formula & case & method & remark & result \\
\hline
freestanding HfO2 membrane with (-111) faces and 5 cation layers, derived from the monoclinic P21/c polymorph & adsorbate density 1 HF/44 Å² on each face & LDA on r2SCAN+rVV10 geometries & not checked against measurements & surface energy (mean of both faces, relative to the crystal and free HF at 0 K) 0.56 J/m2; energy relative to the bulk monoclinic (P21/c) phase and free HF at 0 K 152.9 meV per cation; energy change from the bare film (per HF taken up, negative if favorable) -2.267 eV \\
freestanding ZrO2 membrane with (100) faces and 7 cation layers, derived from the tetragonal P42/nmc polymorph & orientation given in the axes of a 3.6 × 3.6 × 5.2 Å cell, both faces clean & r2SCAN+rVV10 & not checked against measurements & surface energy (mean of both faces) 1.74 J/m2; energy relative to the bulk monoclinic (P21/c) phase 640.9 meV per cation; energy of the crystal that it was cut from relative to the bulk monoclinic (P21/c) phase 60.9 meV per cation; magnitude of the difference between its faces' vacuum levels 0.01 eV \\